formula & system & functional & remark & shortest Si–Ge bond [angstrom] & longest Si–Ge bond length [angstrom] & surface–adsorbate Si–F bond length [angstrom] \\
\hline
Cl-terminated Si$_{0.5}$Ge$_{0.5}$(100)-(2×1) (one Cl per dimer atom) & surface Si atom (bonded to 3 Ge, and to F of the adsorbate; 3.3 Å below the adsorbate-free surface's top heavy atom) beside reacted ClF3 (split into Cl (on Si) and 3 × F (on Si)), coverage 0.82 per nm² & r²SCAN+rVV10 & one random arrangement of the alloy; other products may be lower & 2.35 & 2.40 & 1.61 \\